Simulation summary

With GGA-PBEsol, we obtain for substitutional Pd on the Pt site (Pd_Pt) (next to 1 Al, 7 Pt and 4 Zn) in AlZn2Pt5 (Pbam) (1/20 substitution) a substitution energy of -0.09 eV. With GGA-PBEsol, we obtain for Tl5F3Br2 (C2/m) a lattice parameter a of 14.82 angstrom, a b lattice parameter of 4.282 angstrom and a c lattice constant of 9.859 angstrom. Calculations on GaAgPtMg (F-43m) with BLYP yield a density of states N(E) averaged over approximately EF ± 0.2 eV of 0.306 states/eV per atom and a ⟨vF⟩ of 10.62 10⁵ m/s. Calculations on the (100) surface of VW8 (I4/mmm) (4.7 Å film) with r²SCAN yield a density of states N(E) averaged over approximately EF ± 0.2 eV of 0.794 states/eV per atom. Calculations on Sc2VAsO8 (I-4m2) with GGA-PBEsol yield an average volume per atom of 11.6 Å^3/atom. With SOGGA, we obtain for a (101)-oriented surface of Al4Zn4Mg5 (I4/m) (thickness t = 3.8 Å) (remark: doubtful) a density of states N(E) averaged over approximately EF ± 0.2 eV of 0.532 states/eV per atom. With r²SCAN+rVV10, we obtain for As3Se4 (R-3m) a formation enthalpy of 0.00 eV atom⁻¹. Calculations on substitutional Sb on the Ir site (Sb_Ir) in IrZnF6 (R-3) (1/4 substitution) with r²SCAN+rVV10 yield a net spin magnetic moment per cell of 2 μB and a max. atomic spin moment ms of 0.399 μB. Calculations on substitutional Sn on the In site (Sn_In) in InRhIrTi (I-4m2) (1/8 substitution) with HSE yield a substitution energy of -0.25 eV. Calculations on a (001)-oriented surface of Co2CuAs2O8 (P-1) (thickness t = 12.4 Å) with HSE yield a max. atomic spin moment ms of 2.684 μB. With GGA-PBEsol, we obtain for C substituting for N (site 1 of 2) in Hf2ZrN2 (R3m) (1 in 14) a substitution energy of 1.69 eV. With r²SCAN, we obtain for substitutional Li on the Cu site (Li_Cu) (site 5 of 5) in Al3Cu8Ni (C2) (1/32 substitution) a density of states N(E) averaged over approximately EF ± 0.4 eV of 0.337 states/eV per atom.